Task: estimate the r2SCAN result for La2Zn4GaAl3 (P-4m2).
Answer: La 5d electron count per atom (filled states) 2.5, EF-referenced center of mass of the occupied La 5d partial DOS -2.09 eV, La 4f electron count per atom (filled states) 0.1, EF-referenced center of mass of the occupied La 4f partial DOS -1.56 eV, Zn 3d electron count per atom (filled states) 9.9 and EF-referenced center of mass of the occupied Zn 3d partial DOS -7.54 eV

Task: estimate the r2SCAN result for the Ba-Ag-In compound Ba4AgIn3 (P4/mmm).
Answer: Ba 5p electron count per atom (filled states) 6.0, EF-referenced center of mass of the occupied Ba 5p partial DOS -14.16 eV, Ag 4d electron count per atom (filled states) 9.9, EF-referenced center of mass of the occupied Ag 4d partial DOS -4.68 eV, In 5s electron count per atom (filled states) 1.7 and EF-referenced center of mass of the occupied In 5s partial DOS -5.02 eV

Q: What does r²SCAN+rVV10 give for C14H19NO (P21)?
A: The C 2p electron count per atom (filled states) is 2.9, the band center ε_2p − E_VBM of occupied C states is -4.49 eV, the H 1s electron count per atom (filled states) is 0.7, the band center ε_1s − E_VBM of occupied H states is -4.71 eV, the O 2p electron count per atom (filled states) is 4.6 and the band center ε_2p − E_VBM of occupied O states is -3.37 eV.

Q: What does r2SCAN give for cobalt nickel antimonide (CoNiSb4) (P2/m)?
A: The Co 3d electron count per atom (filled states) is 8.1, the EF-referenced center of mass of the occupied Co 3d partial DOS is -1.70 eV, the Ni 3d electron count per atom (filled states) is 8.9, the EF-referenced center of mass of the occupied Ni 3d partial DOS is -2.46 eV, the Sb 5s electron count per atom (filled states) is 1.7 and the EF-referenced center of mass of the occupied Sb 5s partial DOS is -9.39 eV.